Calculated properties

When the recoil ejection of MoCl from the surface of initially clean Mo(110) with 1.2 Cl atoms added per nm² (outward-normal kick to the whole MoCl group incl. shared ligands, 10 Mo-Mo and 2 Cl-Mo bonds to the surface, Mo 1.92 Å below the highest atom, 0.84 nm² cell, 0 K, single trajectory at 9.083 eV recoil) is calculated with r2SCAN molecular dynamics, the potential energy gain after 15.28 fs is 1.09 eV, the potential energy gain after 31.53 fs is 2.59 eV, the potential energy gain after 46.52 fs is 3.74 eV, the potential energy gain after 66.53 fs is 4.84 eV, the potential energy gain after 90.99 fs is 5.85 eV and the potential energy gain after 116.7 fs is 6.86 eV.